[PBEsol on HSE06 geometries] wurtzite gallium mononitride in P63mc, palladium dopant on a gallium site (PdGa), q = -1, S = 1, approx. Cs point group: integrated spin density summed over all Ga sites = 0.09 electrons, integrated spin density summed over all N sites = 0.88 electrons, integrated spin density summed over all Pd sites = 1.03 electrons
[PBE0-D3(BJ)/SMD//B3LYP-D4] oxidative attack of ClO⁻ on the Si–Si bond of the SiF3–SiH3 cluster model of Si in water, 3 further explicit waters, etchant at 1 mol/L, a second alternative to the lowest path found, multistep oxidation (remark: this method missed its lab check; rough, as a constrained structure stands in for a saddle; only the oxidant's O transfer was searched, and its Cl transfer may be much faster): Gibbs free energy of activation ΔG‡ at 25 °C for the greatest climb from the reactants or any previously reached minimum = 65.0 kJ mol⁻¹
[HSE06 hybrid DFT] HfZrO4 (hafnium zirconate) in Pc, silver dopant on a hafnium site (AgHf), polar orthorhombic phase, Hf and Zr in alternate (001) planes, charge 0, spin 1/2, about C1 symmetry, nucleus: Zr with 7 O at 2.09 to 2.26 Å, 2.09 Å from the atom with the most spin (remark: not checked against measurements): ⁹¹Zr nuclear quadrupole coupling constant (NQCC) = -34.1 MHz, η_EFG = 0.73
[HSE06 hybrid DFT] O vacancy in amorphous In-Ga-Sn-Zn oxide (In:Ga:Sn:Zn = 2:1:1:2), mean over 3 sites with 1 In + 1 Ga + 2 Zn around the O site, Fermi level at the conduction band minimum, against ½O2 (remark: a learned potential made the glass; not checked against measurements; some of its traps are shallow in r2SCAN, and may ionise in a larger cell): E_f (q = 0) = 4.01 eV